Calculated properties

1. isolated Ir adatom on Ir(111) with 0.25 ML of Au substituted into the surface layer: r2SCAN+rVV10 (remark: this method missed its lab check on metal adatoms; the added element's arrangement is assumed) energy change on adsorbing an isolated atom on the surface (negative if bound) -5.649 eV
2. NH2NH adsorbed on Ru(10-15): optB88-vdW//rev-vdW-DF2 (remark: the same calculation in rev-vdW-DF2 missed its lab check) energy of formation from NH3(g) and H2(g) -0.03 eV
3. bare (001) surface of C54-TiSi2, surface Ti atom (bonded to 8 Si, and to 5 C of the adsorbate; 0.5 Å above the adsorbate-free surface's top heavy atom) beside reacted Pt(MeCp)Me3 (split into C3H9Pt (on Si and Ti) and C6H7 (on Ti)), coverage 0.64 per nm²: r2SCAN ΔSCF on r2SCAN+rVV10 geometries (remark: its lab check passed, but had no case like this; the thin slab distorts; the surface is metastable, as it has a lower form; other products may be lower) ΔE_B(Ti 2p3/2) relative to the substrate line 0.90 eV, initial-state contribution to the substrate-referenced titanium 2p3/2 binding-energy shift 1.27 eV, final-state contribution to the Ti 2p3/2 core-level shift relative to the substrate peak -0.37 eV
4. monoclinic zirconia, O(i)–Ge(Zr) center, in its lowest form at each charge: r2SCAN meta-GGA (remark: not checked against measurements) relaxation volume ΔV_rel of the -2 charge state, Fermi energy at the valence band edge 1.5 Å3, charge-state -2 relaxation volume, Fermi level pinned to the conduction band edge 1.3 Å3, rate of change of the formation energy with equibiaxial tensile strain in (001), charge -2, Fermi level at the top of the valence band 134 meV/%, strain sensitivity of the charged-state formation energy at the VBM, q = -2, uniaxial tensile stress along [100], signed per unit tensile strain 20 meV/%
5. clean W(110) single-crystal surface, ordered monolayer of the alcohol C18H38O (R-OH → RO* + ½ H2, R = octadecyl), 4.72 molecules per nm², 1 per cell: rev-vdW-DF2 n(gauche) for the tail bonds 0 per cell, average number of bonds to the surface 3 per molecule, mean bonding distance between oxygen in the molecule and tungsten in the surface 2.22 Å
6. gas-phase dissociative ionization e⁻ + Al(iPr)3 → Al(iPr)2⁺ + iPr + 2 e⁻: B2GP-PLYP-D3(BJ)//ωB97X-D3(BJ) (remark: not checked against measurements) 0 K thermochemical limit for the reaction 8.85 eV
7. the reaction Al(N(CH3)2)2(Me-amd)* → Al(N(CH3)2)(Me-amd)* + N(CH3)2* on Al/Ir-terminated IrAl(110), Me-amd: N,N'-dimethylacetamidinate: r2SCAN+rVV10//rev-vdW-DF2 (remark: this method puts whole depositions too far uphill) reaction energy with each species adsorbed separately -0.32 eV
8. splitting of a free VI4 molecule into neutral VI3 and I fragments: ωB97M-V//ωB97X-D3(BJ) (remark: not checked against measurements; unsure, as CCSD(T) disagrees) bond dissociation energy at 0 K 1.38 eV
9. amorphous In-Zn mixed oxide with a molar In-to-Zn ratio of 1:3, O atom (bonded to 1 In and 3 Zn; 2.78 Å from the defect) at an O vacancy (charge +2; the missing O was bonded to 1 In and 3 Zn; nearest metals Zn at 2.1 Å, In at 2.2 Å, Zn at 2.3 Å, Zn at 2.4 Å and In at 3.4 Å): HSE06 on r2SCAN geometries (remark: such values missed their lab check; a learned potential made the glass; includes a lasting rearrangement of the glass) C_Q (e²qQ/h) of ¹⁷O -2.32 MHz
10. amorphous InGaZnO4 with a low mass density of 5.53 g cm⁻³, O atom (bonded to 1 In and 2 Ga; 3.21 Å from the defect) at interstitial H (charge -1; as H on metal; nearest metals In at 1.8 Å, In at 2.1 Å, Zn at 2.9 Å, In at 3.4 Å and In at 3.5 Å): r2SCAN meta-GGA (remark: such values missed their lab check; a learned potential made the glass; usually not the lowest form at this charge) C_Q (e²qQ/h) of ¹⁷O 5.71 MHz, electric-field-gradient (EFG) asymmetry η 0.30
11. amidinate ligand loss from Al(CH3CH(CH2)CH3)2(Me-amd)* to give Al(CH3CH(CH2)CH3)2* and Me-amd* on Al/Co-terminated CoAl(110), Me-amd: N,N'-dimethylacetamidinate: rev-vdW-DF2 stretched Al-N bond length in the TS geometry (bond breaking) 2.71 Å, modulus of the imaginary harmonic frequency of the transition structure on a rigid slab 47 cm-1, net Bader charge of the adsorbate at the transition state -0.26 e, zero-point vibrational energy correction to the forward reaction barrier 0.00 eV
12. gas-phase dissociative ionization e⁻ + 1-C4F8 → C2F5 + C2F3⁺ + 2 e⁻, parent molecule: octafluoro-1-butene: ωB97M-V//ωB97X-D3(BJ) (remark: a ground state's spin is unsure) 0 K thermochemical limit for the reaction 14.50 eV
13. wurtzite gallium nitride, Li(Ga) defect, net spin 2 μB at charge 0 and 1 μB at charge -1: HSE06 hybrid DFT (remark: the carrier changes its orbital on the way; from an extrapolated curve; such barriers missed their lab check, and real ones can be far lower) Marcus barrier for electron capture in charge state 0 1.86 eV, hole capture barrier E_b (classical, CCD, initial charge state q = -1) 0.01 eV, ΔE_b for h⁺ capture (Marcus), initial charge state -1 0.00 eV
14. fully strained (unrelaxed in-plane) epitaxial Ni layer on Nb(110): DFT (PBEsol) (remark: the same calculation in r2SCAN+rVV10 missed its lab check on wetting) formation energy per atom of monolayer 1 relative to the unstrained bulk metal (negative = wetting) -0.08 eV, ΔE per atom for adding monolayer 2 from unstrained bulk metal 0.70 eV, ΔE per atom for adding monolayer 3 from unstrained bulk metal 0.42 eV, change in surface energy on adding the first monolayer, relative to the bulk metal -0.18 J m⁻², E_b(1 ML) = (E_slab + N E_atom − E_ML/slab)/N 5.54 eV, energy change per atom on swapping the first monolayer with the substrate's outermost layer 0.29 eV
15. rhodium (space group Fm-3m), impurity-diffusion jump of one silver atom into a neighboring rhodium vacancy, 2.69 Å jump with fractional vector 0, 0.5, 0.5: r2SCAN + a wind-force scattering model (remark: this method missed its lab check; the calculated sign isn't robust; its sign is often wrong in transition metals) K (= Z*_w·ρ, j ∥ jump direction, negative along the electron flow) 0.000 μΩ·cm
16. reaction AlH(acac)* → AlH* + acac* on Al-terminated RuAl(100), acac: acetylacetonate: rev-vdW-DF2 (remark: this method puts whole depositions too far uphill) reaction energy with each species adsorbed separately 1.30 eV